First-principles data

r2SCAN ΔSCF run on 4H-SiC, vacancy–Ge complex (V_C–Ge_Si), 4H polytype, charge -2, on the C site with 4 Si at 1.89 Å and the Si site with 4 C at 1.89 to 1.90 Å, atom: Ge with 3 C at 2.00 to 2.04 Å and 1 Si at 2.55 Å, part of the defect (remark: such values missed their lab check) finished: Ge 2p BE shift referenced to the germanium-on-silicon defect with charge 0 = -1.78 eV, initial-state component of the Ge 2p XPS chemical shift, referenced to germanium substituting for silicon in the 0 charge state = -1.52 eV, final-state contribution to the Ge 2p core-level shift relative to Ge on the Si site in charge state 0 = -0.26 eV
r2SCAN ΔSCF run on diamond-cubic Ge, substitutional Pd (Pd_Ge), at the measured lattice, charge -2, atom: Ge with 1 Pd at 2.38 Å and 3 Ge at 2.43 to 2.46 Å, 2.4 Å from the defect (remark: such values missed their lab check; the ground state's spin is unsure; one k-point can split like atoms by about 0.3 eV) finished: Ge 2p XPS chemical shift relative to the defect-free host = -1.06 eV, initial-state contribution to the Ge 2p core-level shift relative to the perfect crystal = -1.01 eV, final-state contribution to the Ge 2p core-level shift relative to the perfect crystal = -0.05 eV